HSE06 on r2SCAN+rVV10 geometries gives a vacancy of O at the 180° domain wall on (100) in tetragonal PbTiO3 (with a and b clamped to SrTiO3, charge +2, defect at (0.5, 0.5, 0) of the non-polar parent's cell, one defect per 145 Å² of wall, wall moving held flat) (remark: not checked against measurements; may not be converged with the cell's length) a domain-wall motion barrier without the defect, for the same wall area of 0.934 eV.

r2SCAN+rVV10 predicts that single Pt atom on freestanding 1T-PtSe2 monolayer with two Se vacancies at nearest sites on opposite faces (as-landed position, N_sheet = 46 with PBC) has a HOMO energy relative to the vacuum level on the atom's side of -5.52 eV and an E_LUMO − E_vac (atom side) of -4.69 eV.

ωB97X-D3(BJ) gives the gas-phase reaction Hf(N(CH3)2)3Cp + Si(NH2)4 → Hf(NHSi(NH2)3)(N(CH3)2)3 + CpH (second reactant: a molecular model of an amino group; surface modeled: silicon nitride) a length of the new hydrogen–carbon bond in the second reaction product of 1.11 Å and a Mayer bond index for the H-C bond formed in the second product of 0.92.

ωB97M-V//ωB97X-D3(BJ) predicts that gas-phase fragmentation of the SiHFI2⁻ anion to SiFI2⁻ and atomic hydrogen (remark: not checked against measurements) has a reaction energy for dissociation at 0 K of 1.66 eV.

r2SCAN-D4//ωB97X-D3(BJ) gives the bimolecular gas-phase addition step SiH4 + MoO2Br2 → MoH(O)(SiH3O)Br2 (remark: not checked against measurements) an enthalpy barrier at 298 K with respect to the free reactants on the singlet potential energy surface of 78.5 kJ/mol.

RPBE//rev-vdW-DF2 predicts that MoCl5 adsorbed on Mo(321) with an H precoverage of 10.8 nm⁻² (1.11 nm² surface supercell) (remark: the same calculation in rev-vdW-DF2 missed its lab check on clean surfaces; the layer rearranges into a higher form than its reference, and a lower one may exist; it may split as it lands; an adsorbed state may be short-lived) has a ΔΔE_ads vs. clean surface (positive = weaker binding) of 2.22 eV.

transition-state theory on rev-vdW-DF2//r2SCAN+rVV10 gives the reaction Si-H* + HfCp(NMe2)3 → Si-Hf(C5H5)(NMe2)2* + HNMe2 (ligand exchange on a hydrogen-ended surface) on Si(100)-2×1 with both atoms of every dimer capped by a single H (surface cell area 1.18 nm²) (remark: not checked against measurements) a log10 of the rate constant in s⁻¹ from the adsorbed state at 100 °C of 5.0, a log10 of the rate constant in s⁻¹ from the adsorbed state at 200 °C of 6.6, a log10 of the rate constant in s⁻¹ from the adsorbed state at 300 °C of 7.6 and a log10 of the rate constant in s⁻¹ from the adsorbed state at 400 °C of 8.3.

GGA-PBEsol gives monoclinic (P21/c) HfO2 with Ca on 3.12% of the cation sites and compensating vacancies on 1.56% of the O sites (clamped to the polar phase's (001) plane at -2% biaxial strain, in its own lowest orientation, one quasi-random Hf31CaO63 cell) (remark: not checked against measurements) a relative energy (polar Pca2_1 film = 0) of -41.6 meV per formula unit.

LAK on r2SCAN geometries predicts that an O atom (bonded to 1 In, 1 Ga and 1 Zn at 1.82 to 2.28 Å) in non-crystalline InGaZnO4 formed by cooling at 3 kelvin per picosecond (defect-free, melt-quenched sample 8) (remark: such values missed their lab check; a learned potential made the glass; the sign means little, as η is near 1) has a ¹⁷O quadrupole coupling C_Q (eQV_zz/h) of -3.43 MHz.

r2SCAN+rVV10 gives Pd_3 supported on bare W2N(001) with the tetragonal β-Mo2N structure (lowest-energy geometry found, no chemical reaction with the support) (remark: this method missed its lab check; rests on an intact structure that is metastable against reacting with the surface; the slab's magnetism may be an artefact; this method wrongly makes the bulk metal magnetic; the surface is metastable, as it has a lower form) an energy per atom relative to the bulk metal of -0.11 eV.

HSE gives wurtzite ZnO with Na on 4.17% of the cation sites and Al on 4.17% of the cation sites (stress-free, one quasi-random Zn44Na2Al2O48 cell) (remark: not checked against measurements) a c-axis longitudinal acoustic velocity with piezoelectric stiffening of 6.46 km/s.

LAK on r2SCAN geometries predicts that an H atom (neighbours Zn at 1.60 Å (which has 3 O), In at 2.18 Å (5 O); nearest O at 2.60 and 2.85 Å) at an O vacancy holding one H (charge +1; as H on metal; the missing O was bonded to 2 In, 1 Ga and 1 Zn; nearest metals Zn at 1.9 Å, In at 2.2 Å, Ga at 2.4 Å, In at 2.6 Å and Zn at 3.1 Å) in amorphous In-Ga-Zn oxide (In:Ga:Zn = 2:1:2) (remark: such values missed their lab check, which had only other elements; a learned potential made the glass) has a ²H quadrupole coupling constant C_Q of 0.067 MHz and a quadrupolar asymmetry parameter ηQ of 0.12.

r2SCAN-D4//ωB97X-D3(BJ) gives the gas-phase dissociative electron attachment e⁻ + Zr(CH2Ph)Cl3 → ZrCl3 + CH2Ph⁻ (remark: not checked against measurements) a thermochemical onset at 0 K of 1.75 eV.

scalar-relativistic CCSD(T) gives the He–B pair (neutral atoms, isolated) (b = 0 trajectory on the lowest electronic state found, as a function of relative translational energy) (remark: not checked against measurements) a distance of closest approach at 1000 eV of 0.0921 Å.

B3LYP-D4/C-PCM gives aqueous-phase Si–O bond scission by HF + H3O⁺ in the SiO2 model cluster Si(OSiH3)F2-OSiH3 (1 M pre-complexed etchant, +3 explicit H2O, associative route) (remark: this method missed its lab check) a ΔG at 25 °C from the lower to the upper of the two points defining the ωB97M-V barrier of 61.2 kJ/mol.

optB88-vdW//rev-vdW-DF2 gives *Si3H8 → *SiH3SiHSiH3 + *H on the Co/Si-terminated CoSi(100) facet (remark: the same calculation in rev-vdW-DF2 missed its lab check; an adsorbate has partly split; it probably has a faster way to split; no saddle was found on the path) an activation energy along the proposed path, from the adsorbed reactant of 0.31 eV.